Relaxed structures from a DFT study of interstitial O near the interface of SiO2 on Si3N4

They can include metastable forms and reference structures, such as a clean host or a free molecule. Learned potentials proposed many of the starting structures, and made any amorphous part.

A periodic cell (H22N162O151Si194, charge -2), relaxed in HSE06:
529
Lattice="11.3 11.3 0 -11.3 11.3 0 0.0291 0.0511 25.4063" pbc="T T T"
O 8.417 9.101 0.025
O -4.997 10.139 0.125
Si -4.452 8.618 0.223
O 6.235 10.111 0.155
N 1.777 6.489 0.339
Si 6.922 8.626 0.28
Si -8.069 9.744 0.305
Si 3.218 9.719 0.318
O 10.591 10.66 0.305
Si -1.554 14.391 0.35
N 1.765 17.793 0.348
O -2.282 5.88 0.359
N -0.599 7.89 0.433
O -0.99 10.635 0.41
N -0.594 19.237 0.44
O -2.648 17.667 0.47
Si -1.661 2.252 0.698
O 5.042 5.92 0.772
N -7.107 8.377 0.811
N 4.171 8.352 0.842
O 4.971 17.221 0.785
O -0.218 2.962 0.947
N 1.659 9.286 0.856
N 1.693 20.585 0.877
Si 1.172 2.064 1.072
N 3.767 11.143 1.093
N -7.502 11.16 1.073
Si 1.041 13.338 1.068
O -0.104 14.476 1.11
Si -5.102 16.113 1.063
Si 6.085 16.092 1.085
N -2.999 3.091 1.289
Si 3.52 3.867 1.325
Si 5.494 10.906 1.297
Si -5.751 10.953 1.27
Si 3.407 15.083 1.313
Si -1.289 6.624 1.402
N -2.846 14.247 1.424
Si -1.405 18.025 1.421
N 6.262 12.336 1.623
N -5.005 12.387 1.553
O 2.521 13.758 1.616
O 2.571 2.588 1.687
N -6.18 14.841 1.704
N 5.039 14.809 1.721
N -4.676 7.959 1.813
N 9.27 12.174 1.831
N 6.626 7.975 1.866
Si 10.652 11.155 1.877
N -0.086 5.527 2.002
Si 1.539 6.154 1.964
Si -0.879 11.102 2.006
N -0.185 16.915 2.02
Si 1.46 17.44 1.956
Si -3.432 12.764 2.142
Si 7.772 12.895 2.073
N 0.696 0.92 2.224
N 0.482 12.235 2.237
N 2.737 4.994 2.336
N 2.636 16.231 2.309
N -4.212 5.276 2.422
Si -6.255 8.445 2.364
Si 5.034 8.427 2.39
N -2.367 11.6 2.493
N -4.166 16.551 2.466
Si 1.296 9.204 2.559
Si 1.321 20.507 2.569
Si -5.733 13.471 2.677
Si 5.502 13.461 2.717
Si -3.272 3.897 2.79
N -6.076 10.08 2.782
N 5.188 10.07 2.821
Si -3.264 15.132 2.836
N -0.296 21.101 2.85
Si -3.916 6.919 2.935
N -2.162 7.086 2.89
N -0.291 9.732 2.872
Si -7.522 11.044 2.862
Si 3.74 11.033 2.882
H -1 9.033 3.041
Si -3.897 18.206 2.968
N -2.165 18.482 2.982
H -1.014 20.394 2.969
N 1.5 7.551 3.072
N 1.489 18.859 3.077
Si -0.317 4.632 3.448
N -4.232 13.821 3.436
N 7.066 13.854 3.404
Si -0.354 15.949 3.437
H 3.621 6.903 3.476
N -8.897 10.201 3.504
N 2.363 10.211 3.498
H 3.555 18.317 3.473
N -6.981 12.587 3.602
N 4.288 12.578 3.632
N 0.881 3.443 3.738
N -1.811 3.858 3.726
N -6.892 7.512 3.676
N 4.398 7.5 3.707
Si 0.723 1.712 3.832
Si 2.392 4.252 3.835
H -1.62 12.481 3.81
Si 0.614 13.04 3.839
N 0.849 14.765 3.774
N -1.817 15.196 3.765
Si 2.348 15.559 3.848
H -1.561 1.875 4.086
N -0.822 1.299 4.455
Si -1.653 6.719 4.524
N -0.895 12.676 4.535
N -0.143 6.009 4.639
N -4.484 7.368 4.567
N 6.818 7.353 4.607
Si -1.65 18.02 4.578
N 2.406 5.668 4.737
Si 1.345 6.927 4.709
N 2.433 16.995 4.717
N -0.133 17.319 4.667
Si 1.337 18.229 4.716
N -9.326 12.454 4.903
N 1.913 12.465 4.891
N 3.432 3.531 4.989
N 3.411 14.835 4.986
N -2.864 5.553 5.116
Si -6.067 7.207 5.141
Si -9.396 10.729 5.084
Si 1.86 10.739 5.077
Si -7.749 13.168 5.074
Si 3.482 13.171 5.088
Si 5.238 7.204 5.167
H -3.875 13.753 5.187
H 7.414 13.766 5.191
N -2.841 16.849 5.194
Si -2.269 4.02 5.442
Si -2.251 15.291 5.457
N 0.315 10.398 5.691
N 0.335 21.722 5.67
N -2.048 7.781 5.839
Si -1.022 11.621 5.795
Si 10.287 11.611 5.774
Si -3.524 6.848 5.909
Si 3.304 16.294 5.943
N -2.049 19.08 5.893
Si 3.302 4.985 5.957
N 4.853 5.67 6.041
N -3.261 14.02 5.974
N 8.06 14.012 5.951
N 4.866 16.965 6.011
Si -3.523 18.139 5.952
N 1.852 7.696 6.21
N -8.23 10.148 6.24
N 3.053 10.151 6.219
N 1.859 19.005 6.212
H -0.442 4.984 6.347
N -2.378 10.682 6.288
N 8.921 10.688 6.276
H -0.396 16.226 6.338
H -5.745 10.664 6.427
H 5.54 10.683 6.41
N -6.241 8.27 6.546
N -1.12 4.29 6.64
N 5.051 8.285 6.558
N -1.082 15.545 6.642
N -7.115 12.837 6.674
N 4.153 12.839 6.672
Si -7.948 8.526 6.79
Si 3.341 8.533 6.784
Si -2.012 9.084 6.887
Si 4.261 11.136 6.949
Si -2.019 20.39 6.908
Si -7.018 11.136 6.962
N -0.57 0.851 7.317
N -0.571 12.141 7.34
N 2.276 5.166 7.374
N -4.302 6.553 7.388
Si 0.349 10.628 7.384
N 2.277 16.469 7.363
Si -5.519 16.576 7.445
Si 5.789 16.572 7.417
N -4.32 17.865 7.427
Si 0.358 21.941 7.372
Si -3.836 13.795 7.549
Si 7.464 13.793 7.538
N 6.059 14.843 7.64
Si 1.83 6.791 7.732
N -3.614 9.159 7.738
N 7.675 9.18 7.748
Si -3.326 10.893 7.743
Si 7.972 10.905 7.737
N -5.244 14.849 7.676
Si 1.832 18.094 7.729
Si -4.978 8.133 7.835
Si 6.308 8.148 7.848
N -4.508 12.169 7.925
N 6.789 12.175 7.906
N -0.549 9.274 7.961
N -0.544 20.598 7.957
N -9.67 11.51 8.143
N 1.631 11.494 8.147
Si -6.623 13.843 8.08
Si 4.67 13.844 8.066
Si -1.046 3.793 8.233
Si -1.039 15.08 8.237
N 0.585 3.156 8.277
N 3.157 7.697 8.321
N 0.596 14.443 8.3
N 3.166 18.991 8.322
Si 0.53 1.493 8.409
Si 0.537 12.781 8.419
N -2.377 2.719 8.501
N -2.375 14.015 8.518
Si 1.959 4.061 8.628
Si 1.961 15.365 8.622
N -7.087 10.845 8.694
N 4.212 10.841 8.683
N 4.904 16.84 8.839
N 4.885 5.543 8.861
N 0.591 6.945 8.945
N -8.038 14.378 8.878
N 3.271 14.393 8.876
N 0.59 18.256 8.937
N -2.43 11.154 9.187
N 8.865 11.174 9.182
Si -5.639 11.669 9.231
Si 5.656 11.668 9.216
Si 0.242 8.597 9.299
Si 0.245 19.907 9.292
Si 4.286 7.022 9.435
Si -8.704 10.97 9.425
Si 2.598 10.96 9.427
Si 4.299 18.312 9.426
N -5.682 8.142 9.452
N 5.601 8.156 9.466
N -1.076 4.855 9.582
Si -1.891 12.749 9.575
Si 9.406 12.763 9.576
N -1.072 16.158 9.577
H -6.037 16.292 9.622
H 5.275 16.278 9.595
N -6.21 13.153 9.71
N 5.091 13.155 9.692
N 1.697 9.54 9.869
N 1.697 20.849 9.861
N -0.214 1.264 9.97
N -0.212 12.547 9.975
H -1.935 4.854 10.108
H -1.926 16.142 10.112
N 1.71 4.821 10.167
Si 0.251 5.734 10.198
N 1.714 16.137 10.156
Si 0.25 17.042 10.189
N -4.839 10.646 10.298
N 6.455 10.658 10.297
Si -7.737 13.592 10.408
Si 3.566 13.594 10.4
Si -3.252 11.172 10.67
Si 8.041 11.188 10.668
N -8.893 12.291 10.668
N 2.414 12.287 10.664
Si -5.428 9.13 10.827
Si 5.861 9.145 10.837
N -0.387 8.672 10.896
N -0.387 19.981 10.887
N 3.859 6.494 11.033
H -2.493 7.033 11.041
N -2.857 12.864 10.981
N 8.443 12.882 10.979
N 3.872 17.786 11.022
H -2.496 18.343 11.033
Si 2.931 5.018 11.346
Si 2.932 16.32 11.337
Si 0.656 0.852 11.362
Si 0.659 12.142 11.364
Si 1.182 9.2 11.463
Si 1.182 20.507 11.455
N -7.624 14.772 11.707
N 3.68 14.776 11.695
N -0.126 6.241 11.839
Si -1.317 7.529 11.768
N -0.127 17.551 11.831
Si -1.319 18.838 11.76
O -4.251 8.728 11.91
O 7.044 8.743 11.913
N -6.823 9.16 11.9
N 4.47 9.17 11.917
N -2.591 10.738 12.222
N 8.701 10.755 12.22
Si -7.526 7.625 12.303
Si 3.768 7.631 12.316
N -10.346 10.67 12.269
N 0.962 10.664 12.275
N 2.042 8.007 12.407
N 2.049 19.31 12.39
Si -2.21 12.447 12.483
Si 9.089 12.463 12.484
N -0.508 1.583 12.594
N -0.511 12.868 12.586
O 2.24 5.41 12.779
O 2.241 16.716 12.769
Si 1.159 6.606 12.932
O -5.683 16.032 12.928
O 5.633 16.028 12.917
Si 1.16 17.914 12.919
Si -3.856 9.918 12.988
Si 7.439 9.933 12.99
N -5.203 11.045 13.026
N 6.088 11.052 13.032
Si -6.758 14.825 13.242
Si 4.549 14.828 13.227
N -1.681 8.154 13.321
Si -6.681 10.227 13.295
Si 4.613 10.233 13.317
N -1.686 19.467 13.312
H -1.119 8.975 13.516
O -8.022 11.117 13.504
O 3.264 11.111 13.539
H -1.119 20.284 13.508
O -5.867 13.534 13.577
O 5.429 13.533 13.563
N -6.631 7.033 13.736
N 4.669 7.045 13.748
O -3.241 12.908 13.679
O 8.052 12.924 13.673
Si -9.583 10.741 13.785
Si 1.701 10.728 13.802
Si -5.276 5.947 13.905
O -3.829 6.736 13.893
Si -4.779 12.427 13.948
Si 6.519 12.435 13.946
Si -5.279 17.257 13.907
O -3.835 18.051 13.887
Si 0.129 1.875 14.129
Si 0.142 13.171 14.107
O 1.271 14.314 14.098
O 1.201 3.072 14.19
O 0.844 6.869 14.514
Si -2.878 7.928 14.521
O 0.841 18.188 14.498
Si -2.882 19.244 14.514
O 3.615 3.716 14.606
N -3.727 9.424 14.639
N 7.573 9.442 14.641
O 0.899 11.835 14.627
O -10.359 11.86 14.614
O 3.635 15.024 14.596
O 1.516 9.409 14.685
O 1.538 20.723 14.669
N -6.45 9.522 14.871
N 4.857 9.532 14.897
O -1.024 2.161 15.202
Si -6.773 7.895 15.225
Si 4.532 7.903 15.241
O -0.977 13.558 15.179
O -5.093 5.14 15.312
O -5.087 16.454 15.312
Si 2.26 3.277 15.413
Si 2.268 14.562 15.364
Si 1.544 19.317 15.444
Si 1.542 8.003 15.46
O -4.911 11.809 15.458
O 6.394 11.828 15.46
Si -5.021 10.17 15.607
Si 6.289 10.189 15.625
O 3.063 7.61 15.818
O 3.059 18.908 15.81
O -2.175 7.743 15.963
O -2.185 19.074 15.957
O -8.867 13.165 16.244
O 2.418 13.162 16.224
O -5.66 7.372 16.31
O 5.635 7.376 16.334
O 1.515 15.656 16.341
O 1.552 4.356 16.448
Si -4.961 5.945 16.704
Si -4.954 17.249 16.71
Si -1.039 1.984 16.801
O -0.783 5.761 16.807
Si -1.035 13.321 16.771
O -0.815 17.078 16.769
O 0.854 8.211 16.896
O 0.839 19.538 16.87
O -2.552 12.911 17.05
O 8.761 12.869 17.15
Si -1.982 6.756 17.228
O -5.182 9.918 17.207
O 6.15 9.965 17.234
O 0.077 12.252 17.232
Si -1.988 18.089 17.221
O 0.103 0.954 17.271
O -3.465 6.077 17.319
Si 0.235 15.978 17.325
O -3.462 17.399 17.322
Si 0.239 4.655 17.398
Si -9.59 12.191 17.379
Si 1.683 12.181 17.352
O -0.684 3.352 17.543
O -9.319 10.57 17.485
O 1.962 10.56 17.48
O -0.665 14.667 17.55
O -5.78 16.375 17.742
O 5.479 16.411 17.744
Si 1.26 9.219 18.117
Si 1.232 20.544 18.096
O -6.569 14.071 18.41
O 4.669 14.081 18.414
Si -3.302 13.025 18.469
Si 7.977 13.095 18.535
Si -5.469 10.735 18.584
Si 5.84 10.775 18.614
O -4.465 11.962 18.583
O -3.974 14.493 18.626
O 7.267 14.55 18.593
O -1.614 18.802 18.64
O -1.589 7.439 18.654
O 6.844 12.004 18.673
O -9.006 12.869 18.73
O 2.252 12.855 18.71
O -0.195 20.984 18.725
O -0.162 9.625 18.779
O -6.911 11.442 18.778
O 4.383 11.461 18.77
Si -5.438 15.181 18.765
Si 5.788 15.199 18.753
O 0.703 16.479 18.764
O 0.624 5.09 18.889
O 2.186 8.386 19.184
Si -7.444 12.929 19.152
Si 3.804 12.928 19.155
O 2.118 19.7 19.182
O -2.187 12.562 19.528
Si -1.312 20.135 19.544
Si -1.29 8.763 19.568
O -2.732 9.453 19.744
O 9.062 12.808 19.683
O 8.567 9.562 19.759
O -5.25 9.787 19.879
O 6.053 9.852 19.926
O -5.484 15.925 20.183
O 5.71 15.901 20.192
O 3.808 17.83 20.232
O 3.95 6.58 20.262
Si 0.717 16.288 20.372
Si 0.794 4.973 20.493
Si 2.598 7.466 20.486
Si 2.487 18.758 20.476
O 1.83 15.14 20.611
O 1.904 3.821 20.712
O -7.355 13.39 20.693
O 3.845 13.372 20.704
Si -3.923 9.755 20.814
O 1.391 6.438 20.894
Si 7.387 9.848 20.855
O 1.268 17.748 20.871
O -0.709 15.829 21.002
O -0.69 20.054 21.049
Si 4.954 5.612 21.131
O -0.7 8.667 21.088
Si -2.289 12.176 21.101
Si 4.79 16.865 21.111
Si 8.999 12.301 21.219
O -0.592 4.559 21.284
O -3.601 11.238 21.41
Si 3.186 3.252 21.522
O -1.023 11.28 21.532
O 7.693 11.344 21.464
Si 3.025 14.523 21.5
O 10.269 11.372 21.564
O 2.927 8.454 21.729
O 2.856 19.737 21.72
O -2.341 13.623 21.753
O -2.292 2.42 22.001
O 4.068 4.535 21.965
O -5.549 6.474 22.007
O 5.935 6.489 22.037
O -4.066 8.64 21.973
O 7.265 8.745 22.013
O 3.939 15.783 21.971
Si -0.437 9.909 22.143
Si -0.451 21.271 22.13
Si -1.495 14.948 22.192
O 1.143 10.225 22.333
O -10.17 10.269 22.346
Si -1.226 3.567 22.453
O -8.614 13.785 22.824
O 2.405 13.765 22.753
Si -4.526 7.361 22.882
Si 6.914 7.429 22.938
O -2.609 15.78 22.944
O 0.016 2.71 23.002
Si -9.117 9.206 22.966
Si 2.211 9.19 22.969
O -0.251 14.238 22.97
O -3.243 6.451 23.278
O -3.039 18.036 23.438
O -1.124 9.503 23.536
O -1.17 20.826 23.495
Si 1.189 14.326 23.646
Si 1.437 2.98 23.688
O -1.974 4.328 23.674
O 1.48 4.658 23.719
O 1.413 15.984 23.717
O 1.28 8.135 23.78
O 1.253 19.473 23.798
O 3.697 6.575 24.021
O 3.642 17.847 24.013
O -8.078 9.827 24.053
O 3.228 9.82 24.069
Si -2.98 5.344 24.445
N -5.227 7.775 24.381
N 6.138 7.819 24.416
Si -2.833 16.677 24.425
Si 2.553 5.541 24.583
Si 2.498 16.813 24.589
H -1.751 1.83 24.728
O 1.522 1.934 24.918
H -1.567 13.247 24.902
O 1.253 13.253 24.869
O -4.39 4.75 25.034
O -1.507 15.849 25.003
O -4.271 16.036 25.047
Si -6.627 7.165 25.137
Si 4.742 7.184 25.149
Si -1.387 9.303 25.122
Si -1.323 20.649 25.095
O 3.341 4.261 25.185
O 3.303 15.536 25.18
O -2.891 8.803 25.253
Si 1.053 8.007 25.375
Si 1.055 19.317 25.392
